Q: What does scalar-relativistic LDA give for an isolated system of one neutral hydrogen atom and one neutral tungsten atom (lowest electronic state found, classical scattering by the repulsive part of the potential, by centre-of-mass energy) (remark: not checked against measurements)?
A: The σMT(E = 100 eV) is 1.18 Å², the σMT(E = 300 eV) is 0.581 Å², the σMT(E = 1000 eV) is 0.225 Å² and the σMT(E = 3000 eV) is 0.0834 Å².

Task: estimate the DFT-r2SCAN result for Rh in Fm3̄m (in tension along [210], other stresses relaxed).
Answer: ε_trans (⊥ load, ⊥ [001]) at ε_axial = +1% -0.2 %, ε_trans (⊥ load, ⊥ [001]) at ε_axial = +2.5% -0.4 %, ε_trans (⊥ load, ⊥ [001]) at ε_axial = +5% -0.8 %, ε_trans (⊥ load, ⊥ [001]) at ε_axial = +7.5% -1.0 %, ε_trans (⊥ load, ⊥ [001]) at ε_axial = +8.8% -1.1 % and ε_trans (⊥ load, ⊥ [001]) at ε_axial = +10% -1.2 %

Q: What does HSE06 ΔSCF on r²SCAN geometries give for a pair made of an In vacancy and a W-for-In substitution in bixbyite In₂O₃ (charge 0, on the In site with 6 O at 2.18 Å and the In site with 6 O at 2.13 to 2.23 Å, atom: In with 6 O at 2.09 to 2.45 Å, 3.4 Å from the defect) (remark: such values missed their lab check, which had only other elements)?
A: The In 3d XPS chemical shift vs. the equivalent site in the defect-free crystal is 0.37 eV and the In 3d BE shift referenced to the mean over In sites in the pristine host is 0.38 eV.

Task: estimate the optB88-vdW//rev-vdW-DF2 result for the loss of one H atom from adsorbed CH₃C(CH₂)OH to the Ru(101̄1) surface, leaving CH₃C(CH)OH* and H* (remark: the same calculation in rev-vdW-DF2 missed its lab check).
Answer: reaction barrier measured from the adsorbed reactant 0.36 eV and transition-state level on the energy profile, with the gas-phase reactant as zero -1.30 eV